Pd3Au3Al [Cmmm] by r2SCAN meta-GGA => calculated band-gap energy 0.00 eV
T2-phase NaNbO3 by r2SCAN meta-GGA => average electron effective mass 0.47 mₑ
Ba2Mg2SnSi (barium magnesium tin silicide) [P4mm] by r2SCAN meta-GGA => C11 74.9 GPa, C12 11.1 GPa, C13 21.9 GPa, C33 52.3 GPa, C44 20.2 GPa, C66 35.1 GPa
Tl2Zr3OF12 [R-3m] by r2SCAN meta-GGA => effective mass of holes in the a–b plane 2.6 mₑ
La2MgPtO6 [P21/c] by r2SCAN meta-GGA => effective hole mass parallel to b 2.1 mₑ, effective mass of holes at 3° to the bc-plane normal 2.6 mₑ, hole effective mass at 3° from the c axis 2.9 mₑ
KSrScSi2O7 [P21/c] by r2SCAN meta-GGA => bulk modulus B0 98 GPa
Sr-Ca-Sn compound SrCa3Sn12 [P4/mmm] by r2SCAN meta-GGA => elastic shear modulus 26.3 GPa, Young's modulus (Y) 66.8 GPa, Poisson coefficient 0.27, mass per unit volume 6.26 g/cm³, bulk modulus of elasticity 48.5 GPa, universal anisotropic index 0.07
SrHgRuO5 (strontium mercury ruthenium oxide) [P63/m] by HSE06 hybrid DFT => magnitude of the largest Ru magnetic moment within atomic spheres 0.89 μ_B, magnitude of the largest O magnetic moment within atomic spheres 0.15 μ_B